First-principles data

| formula | system | functional | remark | ¹⁷O quadrupolar coupling constant C_Q [MHz] |
|---|---|---|---|---|
| reduced-density amorphous InGaZnO4 (ρ = 5.53 g cm⁻³) | O atom (bonded to 1 In, 2 Ga and 1 Zn at 1.90 to 2.36 Å), quenched structure 8, no defects | r2SCAN with semicore states | such values missed their lab check; a learned potential made the glass | -2.40 |